Simulation summary

A neutral Ni-on-Mo antisite in MoNiP2 (P-3m1) (under +0.8% of biaxial strain in the (0001) plane (on the ordered crystal's own axes), 36-atom cell) was studied in DFT (PBEsol), where its mean outward shift of the defect site's first shell of neighbours equals -0.092 Å and its largest shift of a host atom equals 0.126 Å.

NaLi₂N₃C₃O₃ (Cm) was studied in DFT (PBE), where its volume equals 13 Å³/atom.

BeGePAs (R3m) was studied in DFT (PBE), where its formation energy equals -0.2 eV/atom.

Li3PSeS3 (Cm) was studied in r2SCAN meta-GGA, where its volume equals 20 Å³/atom.

The B_N defect in rocksalt ZrN (Fm-3m) (1/16 substitution) was studied in r2SCAN meta-GGA, where its density of states within about 0.4 eV of the Fermi level equals 0.312 states/eV per atom.

Within revPBE, the (001) surface of W4GaS8 (F-43m) (4.9 Å film) is found to have a work function of 4.3 eV.

Within DFT (PBE), the Hf_Ti defect (6-fold site) in titanium niobium aluminum carbide Ti₃Nb₃Al₂C₄ (P-3m1) (16.7% Hf doping) is found to have a density of states within about 0.4 eV of the Fermi level of 0.319 states/eV per atom.

A (001)-oriented slab of titanium oxide Ti₃O₅ (~10 Å thick, outermost Ti replaced by W) was studied in r2SCAN meta-GGA, where its density of states within about 0.2 eV of the Fermi level equals 0.470 states/eV per atom.

Fe substituting for Mn in MnB2 (P6/mmm) (1 in 8) was studied in DFT (PBE) (remark: not the ground state), where its density of states within about 0.4 eV of the Fermi level equals 0.406 states/eV per atom, its spin polarisation near the Fermi level equals -4.44 %, its net spin moment of the cell equals 14.19 μB and its largest spin moment on one atom equals 1.851 μB.

The Si_Sn× defect (site 2 of 3) in SiSn (Imm2) (30-site supercell) was studied in DFT (PBEsol), where its theoretical gap between filled and empty levels equals 0.000 eV.

Within r2SCAN meta-GGA, the (001) surface plane of Cu₂NiSn intermetallic (Cmcm) (6.5 Å slab) (remark: doubtful: it includes the strain energy of another functional's geometry) is found to have a surface energy of 1.2 J/m2.

Within DFT (PBEsol), Zr substituting for Nb (8-fold site) in Nb2W2Mo (Cm) (10% Zr) is found to have a density of states within about 0.4 eV of the Fermi level of 0.568 states/eV per atom.